Calculated properties

When a germanium atom occupying a gallium lattice site (Ge$_{\mathrm{Ga}}$) in Al1 Ga1 Sb2 (space group P$\bar{4}$m2, No. 115) (ordered alloy) is calculated with r2SCAN+rVV10, the Q$_{Bader}$(Ge), q = +1 is 0.05 e and the Q$_{Bader}$(Ge), q = 0 is 0.08 e.